Computed values

gaseous AlBr3(NHMe2), name: tribromo(dimethylamine)aluminium by binary-encounter-Bethe (BEB) theory on G0W0 levels//ωB97X-D3(BJ) (remark: not checked against measurements) -> Maxwellian EII rate coefficient at kT_e = 2 eV 7.6e-16 m³/s, Maxwellian EII rate coefficient at kT_e = 3 eV 6.2e-15 m³/s, Maxwellian EII rate coefficient at kT_e = 5 eV 3.9e-14 m³/s, Maxwellian EII rate coefficient at kT_e = 10 eV 1.9e-13 m³/s
gaseous NiH(iPr-amd), name: (N,N'-diisopropylacetamidinato)hydridonickel by binary-encounter-Bethe (BEB) theory on G0W0 levels//ωB97X-D3(BJ) (remark: not checked against measurements) -> Maxwellian EII rate coefficient at kT_e = 2 eV 8.2e-16 m³/s, Maxwellian EII rate coefficient at kT_e = 3 eV 5.9e-15 m³/s, Maxwellian EII rate coefficient at kT_e = 5 eV 3.7e-14 m³/s, Maxwellian EII rate coefficient at kT_e = 10 eV 1.9e-13 m³/s
gaseous BBr3(CO), name: tribromo(carbonyl)boron by binary-encounter-Bethe (BEB) theory on G0W0 levels//ωB97X-D3(BJ) (remark: not checked against measurements) -> Maxwellian EII rate coefficient at kT_e = 2 eV 5.4e-16 m³/s, Maxwellian EII rate coefficient at kT_e = 3 eV 4.5e-15 m³/s, Maxwellian EII rate coefficient at kT_e = 5 eV 2.8e-14 m³/s, Maxwellian EII rate coefficient at kT_e = 10 eV 1.4e-13 m³/s
gaseous IrBr, name: iridium monobromide by binary-encounter-Bethe (BEB) theory on G0W0 levels//ωB97X-D3(BJ) (remark: not checked against measurements) -> Maxwellian EII rate coefficient at kT_e = 2 eV 7.4e-16 m³/s, Maxwellian EII rate coefficient at kT_e = 3 eV 4.9e-15 m³/s, Maxwellian EII rate coefficient at kT_e = 5 eV 2.5e-14 m³/s, Maxwellian EII rate coefficient at kT_e = 10 eV 1.1e-13 m³/s